DFT results

[optB88-vdW//rev-vdW-DF2] conversion of adsorbed CH3CH2C(O)CHCHCHCHCH and adsorbed oxygen into adsorbed CH3CH2C(O)CHCHCCHCH and adsorbed OH on Mo(110) (remark: not checked against measurements): reaction energy (each species adsorbed separately) = 0.63 eV